Calculated properties

Formula  Symmetry  Case  Theory  Calculated energy gap [eV]
(11$\bar{2}$0)-oriented Ti$_{4}$AlSiN$_{2}$ surface  P$\bar{6}$m2  thickness t = 7.4 Å  HSE06  0.0
Al5P4Sb  I-4  (100) surface, 13.3 Å film  r2SCAN+rVV10  0.7
Y2Ge5  Pmmn  (100) surface, 9.7 Å film  HSE06  0.0
(11$\bar{2}$0)-oriented Ag$_{3}$Al surface  P$\bar{6}$m2  thickness t = 4.3 Å  r²SCAN  0.0
SrAgCu  P-6m2  (11-20) surface, 13.4 Å film  WC  0.0
(001)-oriented RuNi$_{5}$ surface  Pmmn  thickness t = 10.0 Å  HSE06  0.0
(11$\bar{2}$0)-oriented Sc$_{4}$Pt$_{2}$AgZn surface  R$\bar{3}$m  thickness t = 11.6 Å  optPBE-vdW  0.0
(100)-oriented TiNi$_{5}$Cu$_{2}$ surface  I4/mmm  thickness t = 5.4 Å  r2SCAN+rVV10  0.0